Zr$_{2}$BBr$_{2}$ (P$\bar{3}$m1) by GGA-PBE -> V/N 23.6 Å³ per atom
Ca2Fe3O8 (C2) by r²SCAN -> V/N 11.5 Å³ per atom